DFT results

Within transition-state theory on HSE06-D3(BJ)//r2SCAN+rVV10, bis(acetylacetonato)dioxomolybdenum adsorbed on a full inhibitor layer of (dimethylamino)trimethylsilane (bound by SiMe3(NMe2) + H* → SiC3H9* + C2H7N; 2.7 per nm²), less one molecule per cell, on amorphous Al<sub>2</sub>O<sub>3</sub> film surface with an areal OH density of 7.2/nm² (surface cell area 1.11 nm²) (remark: not checked against measurements; crowded by its periodic images; one patch of a glass that a learned potential made; the slab has a lower form; with estimated vibrations) is found to have an activation energy for molecular desorption from the Arrhenius equation at 250 °C of 1.59 eV, a base-10 logarithm of the rate constant for desorption of the intact molecule in s⁻¹ at 150 °C of 1.8, a base-10 logarithm of the rate constant for desorption of the intact molecule in s⁻¹ at 250 °C of 5.4 and a base-10 logarithm of the rate constant for desorption of the intact molecule in s⁻¹ at 350 °C of 7.9.
Bis(ethylcyclopentadienyl)ruthenium adsorbed on a full inhibitor layer of isopropanol (bound by iPrOH → C3H7O* + ½ H2; 3.4 per nm²), less one molecule per cell, on Cu (111), bare (surface cell area 1.48 nm²) was studied in transition-state theory on optB88-vdW//r2SCAN+rVV10 (remark: not checked against measurements; with estimated vibrations), where its activation energy for molecular desorption from the Arrhenius equation at 250 °C equals 1.03 eV, its base-10 logarithm of the rate constant for desorption of the intact molecule in s⁻¹ at 150 °C equals 6.0, its base-10 logarithm of the rate constant for desorption of the intact molecule in s⁻¹ at 250 °C equals 8.3 and its base-10 logarithm of the rate constant for desorption of the intact molecule in s⁻¹ at 350 °C equals 9.9.
Bis(ethylcyclopentadienyl)ruthenium adsorbed on a full inhibitor layer of pyridine (bound by pyridine → pyridine*; 1.9 per nm²) on disordered RuO2 layer on Ru(0001), with 3.8 OH per nm² (a model of ruthenium's native oxide) (1.57 nm² cell) was studied in transition-state theory on rev-vdW-DF2//r2SCAN+rVV10 (remark: not checked against measurements; its electronic state is in doubt; one patch of a glass that a learned potential made; the reference layer relaxed to a lower form; with estimated vibrations), where its activation energy for molecular desorption from the Arrhenius equation at 250 °C equals 0.84 eV, its base-10 logarithm of the rate constant for desorption of the intact molecule in s⁻¹ at 150 °C equals 8.3, its base-10 logarithm of the rate constant for desorption of the intact molecule in s⁻¹ at 250 °C equals 10.2 and its base-10 logarithm of the rate constant for desorption of the intact molecule in s⁻¹ at 350 °C equals 11.5.
Pentakis(dimethylamido)tantalum adsorbed on bare cubic-phase TaN(100) with a distortion (surface cell area 1.54 nm²) was studied in transition-state theory on rev-vdW-DF2//r2SCAN+rVV10 (remark: not checked against measurements; its electronic state is in doubt; the adsorbed molecule has a nearly broken bond; the ideal slab's distortion is peculiar to this cell), where its activation energy for molecular desorption from the Arrhenius equation at 250 °C equals 2.04 eV, its base-10 logarithm of the rate constant for desorption of the intact molecule in s⁻¹ at 150 °C equals -2.1, its base-10 logarithm of the rate constant for desorption of the intact molecule in s⁻¹ at 250 °C equals 2.6, its base-10 logarithm of the rate constant for desorption of the intact molecule in s⁻¹ at 350 °C equals 5.7 and its base-10 logarithm of the rate constant for desorption of the intact molecule in s⁻¹ at 450 °C equals 8.0.
Within transition-state theory on rev-vdW-DF2//r2SCAN+rVV10, MoCl5 adsorbed on a full inhibitor layer of (dimethylamino)trimethylsilane (bound by SiMe3(NMe2) → SiC4H12N* + CH3*; 1.1 per nm²) on bare WC(0001), W-terminated (surface cell area 0.88 nm²) (remark: not checked against measurements; with estimated vibrations) is found to have an activation energy for molecular desorption from the Arrhenius equation at 400 °C of 3.46 eV, a base-10 logarithm of the rate constant for desorption of the intact molecule in s⁻¹ at 250 °C of -14.3, a base-10 logarithm of the rate constant for desorption of the intact molecule in s⁻¹ at 400 °C of -6.8 and a base-10 logarithm of the rate constant for desorption of the intact molecule in s⁻¹ at 550 °C of -2.1.
Bis(cyclopentadienyl)ruthenium adsorbed on bare noncrystalline HfO<sub>2</sub> (surface cell area 1.19 nm²) was studied in transition-state theory on rev-vdW-DF2//r2SCAN+rVV10 (remark: this method missed its lab check on desorption; one patch of a glass that a learned potential made), where its activation energy for molecular desorption from the Arrhenius equation at 250 °C equals 0.85 eV, its base-10 logarithm of the rate constant for desorption of the intact molecule in s⁻¹ at 150 °C equals 6.5, its base-10 logarithm of the rate constant for desorption of the intact molecule in s⁻¹ at 250 °C equals 8.5, its base-10 logarithm of the rate constant for desorption of the intact molecule in s⁻¹ at 350 °C equals 9.8 and its base-10 logarithm of the rate constant for desorption of the intact molecule in s⁻¹ at 450 °C equals 10.7.
Tricarbonyl(1,3-cyclohexadiene)ruthenium adsorbed on a full inhibitor layer of 3-hexyne (bound by hexyne → C6H9* + ½ H2; 2.8 per nm²), less one molecule per cell, on bare TiN(100) (1.78 nm² cell) was studied in transition-state theory on optB88-vdW//r2SCAN+rVV10 (remark: not checked against measurements; with estimated vibrations), where its activation energy for molecular desorption from the Arrhenius equation at 250 °C equals 1.06 eV, its base-10 logarithm of the rate constant for desorption of the intact molecule in s⁻¹ at 150 °C equals 7.1, its base-10 logarithm of the rate constant for desorption of the intact molecule in s⁻¹ at 250 °C equals 9.6 and its base-10 logarithm of the rate constant for desorption of the intact molecule in s⁻¹ at 350 °C equals 11.2.
Within transition-state theory on rev-vdW-DF2//r2SCAN+rVV10, HfCl4 adsorbed on Si0.5Ge0.5(100), with OH on each dimer's Si and H on its Ge, on alternate sides of the row (1.22 nm² cell) (remark: not checked against measurements; one random arrangement of the alloy) is found to have an activation energy for molecular desorption from the Arrhenius equation at 250 °C of 0.94 eV, a base-10 logarithm of the rate constant for desorption of the intact molecule in s⁻¹ at 150 °C of 5.9, a base-10 logarithm of the rate constant for desorption of the intact molecule in s⁻¹ at 250 °C of 8.1, a base-10 logarithm of the rate constant for desorption of the intact molecule in s⁻¹ at 350 °C of 9.5 and a base-10 logarithm of the rate constant for desorption of the intact molecule in s⁻¹ at 450 °C of 10.6.
Bis(ethylcyclopentadienyl)ruthenium adsorbed on a full inhibitor layer of aniline (bound by aniline + OH* → C6H6N* + H2O; 4.3 per nm²), less one molecule per cell, on amorphous InGaZnO<sub>4</sub> film surface with an areal OH density of 6.9/nm² (surface cell area 1.16 nm²) was studied in transition-state theory on rev-vdW-DF2//r2SCAN+rVV10 (remark: not checked against measurements; crowded by its periodic images; one patch of a glass that a learned potential made; the slab has a lower form; with estimated vibrations), where its activation energy for molecular desorption from the Arrhenius equation at 250 °C equals 0.73 eV, its base-10 logarithm of the rate constant for desorption of the intact molecule in s⁻¹ at 150 °C equals 9.5, its base-10 logarithm of the rate constant for desorption of the intact molecule in s⁻¹ at 250 °C equals 11.2 and its base-10 logarithm of the rate constant for desorption of the intact molecule in s⁻¹ at 350 °C equals 12.3.
Within transition-state theory on HSE06-D3(BJ)//r2SCAN+rVV10, bis(ethylcyclopentadienyl)ruthenium adsorbed on a full inhibitor layer of (dimethylamino)trimethylsilane (bound by SiMe3(NMe2) + H* → SiC3H9* + C2H7N; 2.3 per nm²), less one molecule per cell, on hydroxylated rutile SnO2(110), with 4.7 terminal OH and 4.7 bridging OH per nm² (1.29 nm² cell) (remark: not checked against measurements; sensitive to the slab's thickness; with estimated vibrations) is found to have an activation energy for molecular desorption from the Arrhenius equation at 250 °C of 0.90 eV, a base-10 logarithm of the rate constant for desorption of the intact molecule in s⁻¹ at 150 °C of 7.5, a base-10 logarithm of the rate constant for desorption of the intact molecule in s⁻¹ at 250 °C of 9.6 and a base-10 logarithm of the rate constant for desorption of the intact molecule in s⁻¹ at 350 °C of 10.9.
Within transition-state theory on r2SCAN+rVV10, bis(tert-butylimido)bis(dimethylamido)molybdenum adsorbed on a full inhibitor layer of aniline (bound by aniline → C6H6N* + ½ H2; 2.7 per nm²) on W (110), bare (surface cell area 1.48 nm²) (remark: not checked against measurements; with estimated vibrations) is found to have an activation energy for molecular desorption from the Arrhenius equation at 250 °C of 0.96 eV, a log₁₀ of the Arrhenius prefactor for desorption of the intact molecule, in s⁻¹, at 250 °C of 19.7, a base-10 logarithm of the rate constant for desorption of the intact molecule in s⁻¹ at 150 °C of 8.2, a base-10 logarithm of the rate constant for desorption of the intact molecule in s⁻¹ at 250 °C of 10.4 and a base-10 logarithm of the rate constant for desorption of the intact molecule in s⁻¹ at 350 °C of 11.9.
Methoxo(methyl)bis(methylcyclopentadienyl)hafnium adsorbed on clean (110)-oriented NiAl surface (surface cell area 0.92 nm²) was studied in transition-state theory on optB88-vdW//r2SCAN+rVV10 (remark: not checked against measurements), where its activation energy for molecular desorption from the Arrhenius equation at 250 °C equals 1.19 eV, its base-10 logarithm of the rate constant for desorption of the intact molecule in s⁻¹ at 150 °C equals 5.7, its base-10 logarithm of the rate constant for desorption of the intact molecule in s⁻¹ at 250 °C equals 8.4, its base-10 logarithm of the rate constant for desorption of the intact molecule in s⁻¹ at 350 °C equals 10.2 and its base-10 logarithm of the rate constant for desorption of the intact molecule in s⁻¹ at 450 °C equals 11.5.